Pd2Ni2AgIn5 [P3m1], (11-20) surface, 6.6 Å film by PBEsol (remark: doubtful) → average DOS within approximately ±0.2 eV of the Fermi level 0.592 states/eV per atom
Pd₈Au₃(100) surface [No. 12], 8.5-Å-thick slab by PBEsol → average DOS within approximately ±0.2 eV of the Fermi level 1.557 states/eV per atom
Pd₇Ni₅, slab cut parallel to the (100) plane, around 11 angstroms thick, outermost nickel swapped out for cobalt by r²SCAN → average DOS within approximately ±0.2 eV of the Fermi level 0.839 states/eV per atom, spin polarisation near the Fermi level -60.24 %, maximum atom-resolved spin moment 2.247 Bohr magnetons
Pd₂Au₆Al, slab cut parallel to the (100) plane, roughly 14 angstroms thick, using the ordered phase's crystallographic axes, outermost gold atoms replaced by platinum by r²SCAN → average DOS within approximately ±0.2 eV of the Fermi level 0.374 states/eV per atom
Zr₂Ti₂CrN₅ [No. 139] by BLYP → average DOS within approximately ±0.2 eV of the Fermi level 0.412 states/eV per atom, spin polarisation near the Fermi level -1.17 %, maximum atom-resolved spin moment 2.658 Bohr magnetons
Sc₂MnFeCGe₂(010) surface [No. 8], 9.2-Å-thick slab by r²SCAN → average DOS within approximately ±0.2 eV of the Fermi level 0.491 states/eV per atom, spin polarisation near the Fermi level 17.25 %, maximum atom-resolved spin moment 2.925 Bohr magnetons
SrRuSi3 [I4mm] by r2SCAN+SOC → average DOS within approximately ±0.2 eV of the Fermi level 0.445 states/eV per atom
ZrNi₂Si(10-10) surface [No. 194], 10.2-Å-thick slab by r2SCAN+rVV10 → average DOS within approximately ±0.2 eV of the Fermi level 0.740 states/eV per atom
V₄AuAsN₂ [No. 187] by optPBE-vdW → average DOS within approximately ±0.2 eV of the Fermi level 0.812 states/eV per atom
Rh2Co3 [R-3m], (10-11) surface, 4.5 Å film by r²SCAN → average DOS within approximately ±0.2 eV of the Fermi level 0.856 states/eV per atom, spin polarisation near the Fermi level -61.34 %, maximum atom-resolved spin moment 2.212 Bohr magnetons
AgCu₂ [No. 139] by r²SCAN → average DOS within approximately ±0.2 eV of the Fermi level 0.273 states/eV per atom, average Fermi velocity 10.88 10⁵ m/s
Ca₆AgGa₅(100) surface [No. 65], 7.7-Å-thick slab by r²SCAN (remark: doubtful: the cells may differ in a second way, such as a distortion that only some of them made, so their differences needn't come from the stated change) → average DOS within approximately ±0.2 eV of the Fermi level 0.607 states/eV per atom
Au₃InAl(001) surface [No. 11], 16.1-Å-thick slab by LDA → average DOS within approximately ±0.2 eV of the Fermi level 0.301 states/eV per atom
HfNb₂CN₂ [No. 107] by r2SCAN+SOC → average DOS within approximately ±0.2 eV of the Fermi level 0.285 states/eV per atom
CaAu₄Cd₂ [No. 139] by r²SCAN → average DOS within approximately ±0.2 eV of the Fermi level 0.256 states/eV per atom
Ba₃Sr₂Ca(100) surface [No. 65], 16.6-Å-thick slab by optB88-vdW (remark: doubtful) → average DOS within approximately ±0.2 eV of the Fermi level 1.361 states/eV per atom
Ti₂NbIn(110) surface [No. 225], 6.9-Å-thick slab by LDA → average DOS within approximately ±0.2 eV of the Fermi level 1.542 states/eV per atom
Hf₆Al₂N(111) surface [No. 225], 20.1-Å-thick slab by TM → average DOS within approximately ±0.2 eV of the Fermi level 0.967 states/eV per atom
Ti₃Ni₃Ge₂Si(10-10) surface [No. 189], 5.3-Å-thick slab by LDA → average DOS within approximately ±0.2 eV of the Fermi level 1.287 states/eV per atom
YZrSe₃ [No. 11] by LDA → average DOS within approximately ±0.2 eV of the Fermi level 0.588 states/eV per atom
WMoGe₄, slab cut parallel to the (110) plane, around 9 angstroms thick, outermost molybdenum swapped out for titanium by HSE06 → average DOS within approximately ±0.2 eV of the Fermi level 0.495 states/eV per atom
CrAl₈(001) surface [No. 139], 3.9-Å-thick slab by HSE06 (remark: doubtful) → average DOS within approximately ±0.2 eV of the Fermi level 0.483 states/eV per atom, spin polarisation near the Fermi level -11.06 %
Sr₂Ni₃, slab cut parallel to the (100) plane, ca. 8 Å thick by HISS (remark: doubtful: the cells may be in different spin or electronic states, so their differences needn't come from the stated change) → average DOS within approximately ±0.2 eV of the Fermi level 0.616 states/eV per atom
Mg₃YCu₃, slab cut parallel to the (0001) plane, roughly 9 angstroms thick, using the ordered phase's crystallographic axes, outermost magnesium atoms replaced by cadmium by LDA → average DOS within approximately ±0.2 eV of the Fermi level 0.537 states/eV per atom